formula	space group	theory	remark	energy of mixing ΔE$_{mix}$ (reference states: Cu$_3$Se$_2$Cl$_2$ and Cu$_3$S$_2$Cl$_2$, both in space group I213) [meV atom⁻¹]
Cu$_6$Se$_3$SCl$_4$	R3, no. 146	WC	doubtful: it includes the strain energy of another functional's geometry	-0.329